Calculated properties

Crystal	Symmetry	Method	Result
orthorhombic Sr2Ta2O7	Cmcm, #63	the study of doping limits (r2SCAN, against HSE06's band edges)	n-type pinning energy below the CBM -0.16 eV; p-type Fermi-level pinning energy above the valence-band maximum 1.61 eV
Y2ZnSe4 spinel	-	the study of doping limits (r2SCAN+rVV10, against HSE06's band edges)	n-type pinning energy below the CBM -1.00 eV; p-type Fermi-level pinning energy above the valence-band maximum 0.26 eV
Mg2SnSiN4	I-42m	the study of doping limits (r2SCAN, against HSE06's band edges)	n-type pinning energy below the CBM 0.15 eV; p-type Fermi-level pinning energy above the valence-band maximum 0.82 eV
tetragonal LiCuIn2Te4	I-4, #82	the study of doping limits (r2SCAN, against HSE06's band edges)	n-type pinning energy below the CBM 0.39 eV; p-type Fermi-level pinning energy above the valence-band maximum 0.12 eV; doping limit (lesser of n-type and p-type) 0.12 eV